DFT results

Task: estimate the HSE06@PBE result for HfO<sub>2</sub> (hafnium oxide) (Pca2<sub>1</sub>).
Answer: calculated band gap 6.32 eV
In the lab, HfO2 (phase not stated) shows a band gap of 5.8 eV.

Q: What does r2SCAN+D4 give for In<sub>3</sub>Ga<sub>2</sub>P<sub>3</sub>As<sub>2</sub> (R3m) (at 3 GPa)?
A: The cell volume per atom is 23.4 Å³ per atom.

Q: What does PBEsol0 give for cubic lithium bismuthide (-2.25% uniaxial strain along [111])?
A: The calculated smallest valence-to-conduction band gap at the same k-point is 2.277 eV.

Q: What does DFT (PBE) give for PbSnO<sub>3</sub> (lead metastannate) (Amm2)?
A: The volumetric mass density is 8.624 g/cm^3, the average nearest-neighbour interatomic distance is 2.129 Å, the a is 4.132 Å, the b lattice parameter is 5.872 Å, the unit-cell edge length c is 5.934 Å and the average of the 6 shortest interatomic distances from the Sn site is 2.092 Å.
Experiment gives PbSnO3 (phase not stated) a density of 8.1 g/cm³.

Q: What does SCAN give for Cd2SSe (R3m)?
A: The cell volume per atom is 26.9 Å³ per atom.

Task: estimate the PET-OMat-S (machine-learned potential) result for Pt<sub>2</sub>Co<sub>2</sub>GeSi<sub>3</sub> (Pm).
Answer: cell volume per atom 13.8 Å³ per atom

Q: What does PBE0@PBE give for ordered InSe<sub>0.5</sub>S<sub>0.5</sub> (P-6m2) (+1% biaxial strain in the (0001) plane)?
A: The calculated smallest valence-to-conduction band gap at the same k-point is 1.736 eV.

Task: estimate the PW91 result for SrCaHfIrO<sub>6</sub> (I-4) (remark: doubtful: it includes the strain energy of another functional's geometry).
Answer: enthalpy of formation -2.50 eV per atom

Q: What does GW (G0W0@PBE) give for ordered Hf<sub>0.5</sub>Ti<sub>0.5</sub>O<sub>2</sub> (Pc) (on the lattice of HfZrO4)?
A: The calculated smallest valence-to-conduction band gap at the same k-point is 4.558 eV.

Task: estimate the DFT (PBE) result for LaYAl<sub>2</sub>O<sub>6</sub> (P4/mmm) (+3% biaxial strain in the (001) plane, other dimensions held).
Answer: E<sub>strain</sub> 25.39 meV atom⁻¹ and average of the two in-plane principal stresses (tension taken as positive) 11.96 GPa

Q: What does DFT (PBEsol) give for HfTiVN3 (I4mm) (-1% biaxial strain in the (001) plane)?
A: The a is 3.001 Å, the unit-cell edge length c is 12.98 Å, the volumetric mass density is 9.070 g/cm^3, the average nearest-neighbour interatomic distance is 2.054 Å, the d<sub>min</sub>(Ti–first shell) is 1.999 Å and the maximum first-shell Ti–neighbour separation r<sub>max</sub> is 2.305 Å.

Q: What does DFT (PBEsol) give for PbAl<sub>2</sub>HfO<sub>6</sub> (R32)?
A: The reciprocal of the direction-averaged inverse hole effective mass is 1.314 m_0.

Task: estimate the DFT (PBE) result for 19H-silicon carbide (P3m1) (+1% biaxial strain in the (10-10) plane).
Answer: E<sub>strain</sub> 2.977 meV atom⁻¹ and average of the two in-plane principal stresses (tension taken as positive) 5.170 GPa

Q: What does SevenNet-0 (machine-learned potential) give for ZrSiC<sub>2</sub> (P6<sub>3</sub>mc)?
A: The B<sub>0</sub> is 183 GPa.

Task: estimate the DFT (PBE) result for Sc<sub>3</sub>V<sub>3</sub>Bi<sub>2</sub> (Amm2) (at 0.5 GPa) (remark: doubtful).
Answer: maximum first-shell Sc–neighbour separation r<sub>max</sub> 3.234 Å and ΔV/V -0.655 %

Task: estimate the GFN1-xTB (tight binding) result for a freestanding sheet of PbTe (lead telluride).
Answer: frequency of the lowest Γ-point optical mode (negative values denote imaginary frequencies) 38.37 cm-1